Calculations on orthorhombic Rh2InSn2 (Pmmn) with r²SCAN yield a nearest-neighbour Rh–Sn distance of 2.71 angstrom and a nearest-neighbour Rh–In distance of 2.73 angstrom.

Calculations on orthorhombic SrZnO2 (Pnma) with r2SCAN shifted to the HSE06 gap yield an E_onset (direct absorption, α = 1/μm) of 3.90 eV, a theoretical optical absorption onset relative to Eg of 0.05 eV, an E_onset (direct absorption, α = 10/μm) of 4.74 eV, a direct optical absorption coefficient α at λ = 589 nm of 0.00 per μm and a η_max of an ideal 0.5 μm thick solar cell (direct transitions only) of 0.1 %.

With r2SCAN shifted to the HSE06 gap, we obtain for monoclinic CaCr2Se4 (P2/m) a refractive index in the long-wavelength limit of 2.87, an electronic dielectric constant of 8.25, a n at 589 nm of 3.25, a long-wavelength Δn of 0.267, a birefringence (λ = 589 nm) of 0.649 and an E_onset (direct absorption, α = 1/μm) of 1.70 eV.

Calculations on monoclinic La3Si3Cl2 (C2/m) with r2SCAN+rVV10 yield an average volume per atom of 25 Å³/atom.

With r²SCAN, we obtain for FePd4ZnGa2 (P4/mmm) an EFG tensor eigenvalue Vzz for Fe of 1.08 ×10²¹ V/m², a η of the EFG at Fe of 0.00, an EFG tensor eigenvalue Vzz for Pd of -1.72 ×10²¹ V/m², a η of the EFG at Pd of 0.40, a modulus of the palladium nuclear quadrupole coupling e²Qq/h of 27.5 MHz and a highest nuclear quadrupole resonance frequency of palladium of 8.01 MHz.

Calculations on BaPo(BO3)2 (R-3) with HSE yield a theoretical band gap Eg of 4.7 eV.

With r²SCAN, we obtain for cubic Rb2CuRhF6 (Fm-3m) an E(VB) − E(VB−1) of 0.00 eV.

With r²SCAN, we obtain for orthorhombic SrAgSn (Imm2) a number of 4d electrons per silver atom in filled states of 9.9, a barycentre of the filled part of the Ag 4d band referenced to the Fermi energy of -5.28 eV, a number of 5s electrons per tin atom in filled states of 1.6, a barycentre of the filled part of the Sn 5s band referenced to the Fermi energy of -7.67 eV, a number of 5p electrons per tin atom in filled states of 3.7 and a barycentre of the filled part of the Sn 5p band referenced to the Fermi energy of -2.37 eV.